Calculated properties

We ran r2SCAN+rVV10 on rhombohedral Ca2RhGa in R3m and found that its electrons per atom (filled shells, Rh 4d) is 8.7, its band centre from the Fermi level (filled shells, Rh 4d) is -2.40 eV, its electrons per atom (filled shells, Ga 4s) is 1.5, its band centre from the Fermi level (filled shells, Ga 4s) is -6.73 eV, its electrons per atom (filled shells, Ga 4p) is 2.5 and its band centre from the Fermi level (filled shells, Ga 4p) is -2.66 eV. We ran r²SCAN on hexagonal Sc3ZnAl3Ge2 in P-62m and found that its electrons per atom (filled shells, Sc 3d) is 2.0, its band centre from the Fermi level (filled shells, Sc 3d) is -2.10 eV, its electrons per atom (filled shells, Zn 3d) is 9.9, its band centre from the Fermi level (filled shells, Zn 3d) is -8.33 eV, its electrons per atom (filled shells, Al 3p) is 2.5 and its band centre from the Fermi level (filled shells, Al 3p) is -3.95 eV. When tetragonal AgHg2BSe4 in I-4 is calculated with r2SCAN+rVV10, the electrons per atom (filled shells, Ag 4d) is 9.8, the band centre from the valence band top (filled shells, Ag 4d) is -3.47 eV, the electrons per atom (filled shells, Hg 5d) is 10, the band centre from the valence band top (filled shells, Hg 5d) is -6.88 eV, the electrons per atom (filled shells, B 2p) is 2.3 and the electrons per atom (filled shells, Se 4p) is 4.6. When monoclinic Lu2GeO5 in C2/c is calculated with r²SCAN, the electrons per atom (filled shells, Lu 5d) is 1.1, the band centre from the valence band top (filled shells, Lu 5d) is -2.59 eV, the electrons per atom (filled shells, Lu 4f) is 14, the band centre from the valence band top (filled shells, Lu 4f) is -1.64 eV, the electrons per atom (filled shells, Ge 4s) is 0.5 and the band centre from the valence band top (filled shells, Ge 4s) is -6.83 eV.